DFT results

When tetragonal BaFe2PbO6 (P4/mmm, tetragonal) (-2.4% biaxial strain parallel to (001)) is calculated with GGA-PBEsol (remark: doubtful), the ΔE vs. the undeformed cell is 12.22 meV/atom.

We ran HSEsol on tetragonal ordered Sc0.5Al0.5N (P4/mmm, tetragonal) and found that its calculated lowest direct bandgap is 1.783 eV.

When zinc-blende copper monochloride (F-43m, cubic) (ε = +4.5% along [110], all other strain components zero) is calculated with GGA-PBE, the lowest zone-center optical phonon frequency (negative if imaginary) is 100.8 cm-1.

We ran GGA-PBEsol on tetragonal Mo2Fe2N (P4/mmm, tetragonal) and found that its total magnetic moment per atom is 0.2 μ_B/atom.